Computed values

Crystal & Case & Theory & Wavenumber of the lowest-lying optical phonon at the Brillouin zone centre (negative if imaginary) [cm⁻¹] \\
\hline
wurtzite GaAs & ε_biax = +2% in the (10-10) plane & DFT (PBEsol) & 56.78 \\